Within transition-state theory on HSE06-D3(BJ)//r²SCAN+rVV10, the etch step (*Ge)2GeCl2 + HF(g) → (*Ge)GeCl2F + *GeH (HF breaking the Ge-Ge back bond; once the site has reacted with 1 Cl2) on (2×1)-reconstructed Ge(100) surface with each dimer atom capped by a single Cl (1.28 nm² cell) (remark: r2SCAN+rVV10 missed its lab check on barriers; includes the strain of a crowded layer) is found to have a log₁₀[r(1 Torr, 25 °C)/s⁻¹] for reaction from the gas phase (r per free site) of -11.0, a log₁₀[r(1 Torr, 250 °C)/s⁻¹] for reaction from the gas phase (r per free site) of -4.6, a log₁₀[r(1 Torr, 600 °C)/s⁻¹] for reaction from the gas phase (r per free site) of -1.0, a log₁₀ of the surface reaction rate constant k (s⁻¹) from the adsorbed state at 25 °C of -4.7 and a log₁₀ of the surface reaction rate constant k (s⁻¹) from the adsorbed state at 250 °C of 3.3.
Within transition-state theory on HSE06-D3(BJ)//r²SCAN+rVV10, the reaction O-GaCl2* + H2O → O-GaCl(OH)* + HCl (co-reactant's ligand exchange; following O-H* + GaCl3 → O-GaCl2* + HCl; the grafted Ga is bonded to one O and one OH of the surface) on bixbyite In2O3(111) with a bridging hydroxyl coverage of 3.4 OH/nm² (1.78 nm² cell) (remark: r2SCAN+rVV10 missed its lab check on barriers; a lower path may exist; the barrier may be largely the molecule's release from another site; the products lie above the transition state) is found to have a log10 of the gas-surface reaction rate in s⁻¹ per free site at a reactant gas pressure of 1 Torr and 200 °C of -0.7, a log10 of the gas-surface reaction rate in s⁻¹ per free site at a reactant gas pressure of 1 Torr and 300 °C of 0.0, a log10 of the gas-surface reaction rate in s⁻¹ per free site at a reactant gas pressure of 1 Torr and 400 °C of 0.5, a log10 k (s⁻¹) for barrier crossing from the adsorbed state, 100 °C of -3.6, a log10 k (s⁻¹) for barrier crossing from the adsorbed state, 200 °C of 0.2 and a log10 k (s⁻¹) for barrier crossing from the adsorbed state, 300 °C of 2.6.
The reaction Co(CO)3(NO) → Co(CO)2(NO)* + CO (neutral ligand's displacement) on OH-terminated α-cristobalite SiO2(101), 4.9 single SiOH/nm² (1.63 nm² cell) was studied in transition-state theory on r²SCAN+rVV10 (remark: not checked against measurements), where its log10 of the gas-surface reaction rate in s⁻¹ per free site at a reactant gas pressure of 1 Torr and 100 °C equals -10.8, its log10 of the gas-surface reaction rate in s⁻¹ per free site at a reactant gas pressure of 1 Torr and 200 °C equals -8.2, its log10 of the gas-surface reaction rate in s⁻¹ per free site at a reactant gas pressure of 1 Torr and 300 °C equals -6.5, its log10 of the gas-surface reaction rate in s⁻¹ per free site at a reactant gas pressure of 1 Torr and 400 °C equals -5.2, its log10 k (s⁻¹) for barrier crossing from the adsorbed state, 100 °C equals -5.0 and its log10 k (s⁻¹) for barrier crossing from the adsorbed state, 200 °C equals -1.1.
The etch step Cl2(g) → Cl (on 1 Al) + Cl (on 1 O) (Cl2 breaking its Cl-Cl bond) on pristine α-Al2O3(1-102) (1.22 nm² cell) was studied in transition-state theory on r²SCAN+rVV10 (remark: not checked against measurements; a lower path may exist), where its log₁₀[r(1 Torr, 250 °C)/s⁻¹] for reaction from the gas phase (r per free site) equals 4.3, its log₁₀[r(1 Torr, 600 °C)/s⁻¹] for reaction from the gas phase (r per free site) equals 3.5, its log₁₀ of the surface reaction rate constant k (s⁻¹) from the adsorbed state at 25 °C equals 3.7, its log₁₀ of the surface reaction rate constant k (s⁻¹) from the adsorbed state at 250 °C equals 7.3 and its log₁₀ of the surface reaction rate constant k (s⁻¹) from the adsorbed state at 600 °C equals 9.2.
Within transition-state theory on ωB97M-V//r²SCAN+rVV10 with a CCSD(T) cluster correction, the reaction CH3(g) + H* → CH4(g) (abstraction by a radical) at a surface C atom on H-saturated diamond(110) (1.07 nm² cell) (remark: r2SCAN+rVV10 missed its lab check on barriers) is found to have a log10 of the gas-surface reaction rate in s⁻¹ per free site at a reactant gas pressure of 1 Torr and 700 °C of 1.7, a log10 of the gas-surface reaction rate in s⁻¹ per free site at a reactant gas pressure of 1 Torr and 900 °C of 2.2 and a log10 of the gas-surface reaction rate in s⁻¹ per free site at a reactant gas pressure of 1 Torr and 1100 °C of 2.5.
Within transition-state theory on HSE06-D3(BJ)//r²SCAN+rVV10, the reaction OH* + NH3 → NH2* + H2O (surface group's replacement) on hydroxylated rutile SnO2(110), with 4.7 terminal OH and 4.7 bridging OH per nm² (1.29 nm² cell) (remark: not checked against measurements; sensitive to the slab's thickness) is found to have a log10 of the gas-surface reaction rate in s⁻¹ per free site at a reactant gas pressure of 1 Torr and 100 °C of -22.0, a log10 of the gas-surface reaction rate in s⁻¹ per free site at a reactant gas pressure of 1 Torr and 200 °C of -17.0, a log10 of the gas-surface reaction rate in s⁻¹ per free site at a reactant gas pressure of 1 Torr and 300 °C of -13.6, a log10 of the gas-surface reaction rate in s⁻¹ per free site at a reactant gas pressure of 1 Torr and 400 °C of -11.3, a log10 k (s⁻¹) for barrier crossing from the adsorbed state, 100 °C of -18.4 and a log10 k (s⁻¹) for barrier crossing from the adsorbed state, 200 °C of -12.0.
Within transition-state theory on HSE06-D3(BJ)//r²SCAN+rVV10 with a ωB97M-V cluster correction, the etch step (*Si)2(*SiH)Si• + C2F6(g) → (*Si)2(*SiH)SiF + CF3(CF2)(g) (the dangling bond taking F from C2F6) on Si(100)-(2×1), with one H on each dimer atom (1.18 nm² cell) (remark: r2SCAN+rVV10 missed its lab check on barriers; semilocal DFT tends to lower or remove radicals' barriers) is found to have a log₁₀[r(1 Torr, 25 °C)/s⁻¹] for reaction from the gas phase (r per free site) of -19.7, a log₁₀[r(1 Torr, 250 °C)/s⁻¹] for reaction from the gas phase (r per free site) of -10.2, a log₁₀[r(1 Torr, 600 °C)/s⁻¹] for reaction from the gas phase (r per free site) of -4.9, a log₁₀ of the surface reaction rate constant k (s⁻¹) from the adsorbed state at 25 °C of -10.8 and a log₁₀ of the surface reaction rate constant k (s⁻¹) from the adsorbed state at 250 °C of -0.4.
Within transition-state theory on rev-vdW-DF2//r²SCAN+rVV10, the reaction H2O(g) + CH3* → OH* + CH4(g) (exchange with a surface group; the molecule's H atom bonds to the surface group's C atom, and the rest of the molecule stays on the surface) at a surface In atom on otherwise clean InN(11-20) (a neighbouring N bears H, 1.40 nm² cell) (remark: not checked against measurements) is found to have a log10 of the gas-surface reaction rate in s⁻¹ per free site at a reactant gas pressure of 1 Torr and 400 °C of 1.9, a log10 of the gas-surface reaction rate in s⁻¹ per free site at a reactant gas pressure of 1 Torr and 550 °C of 1.8, a log10 of the gas-surface reaction rate in s⁻¹ per free site at a reactant gas pressure of 1 Torr and 700 °C of 1.8, a log10 k (s⁻¹) for barrier crossing from the adsorbed state, 400 °C of 4.1, a log10 k (s⁻¹) for barrier crossing from the adsorbed state, 550 °C of 5.6 and a log10 k (s⁻¹) for barrier crossing from the adsorbed state, 700 °C of 6.6.